Within DFT (r2SCAN), TaPtGa in F-43m (+1% uniaxial strain along [110]) is found to have a volume per atom of 18.3 Å3/atom. the Mg-Pt-Co-Ni compound Mg3Pt6CoNi2 in No. 12 was studied in MACE-MPA-0 (machine-learned potential), where its vt (polycrystal) equals 2.316 km s⁻¹ and its ΘD (elastic) equals 316.3 K. AgVGe in P4/nmm (on the lattice of MgVGe) was studied in hybrid DFT (HSE06), where its density of states N(E) averaged over approximately EF ± 0.2 eV equals 0.620 states/eV per atom. the Ti-W compound TiW3 in No. 123 was studied in hybrid DFT (HSE06), where its density of states N(E) averaged over approximately EF ± 0.2 eV equals 0.748 states/eV per atom and its average band velocity magnitude at EF equals 5.705 10⁵ m/s.